Within r²SCAN, NiAl7W12O48 (space group P1) is found to have a formation energy of -2.49 eV/atom.

Cd₃Mg₂TeS₄ (space group No. 119) was studied in r²SCAN+rVV10, where its density equals 4.16 g/cm³, its energy above competing phases equals 51 meV/atom and its cohesive energy equals 3.29 eV/atom.

Within r²SCAN, Mg₂GeSiN₄ (space group No. 7) is found to have a density of 3.82 g/cm³, an energy above competing phases of 3 meV/atom and a cohesive energy of 4.94 eV/atom.

Within r²SCAN, Zn₂BaO₃ (space group No. 36) is found to have a hole self-trapping energy of 0.06 eV, a depth of the self-trapped hole's level of 0.86 eV and a depth of the level of a hole self-trapped on O of 0.00 eV.